RbLuS2 (space group R-3m)
functional: DFT (PBE)
electron effective mass m*: 0.52 m_e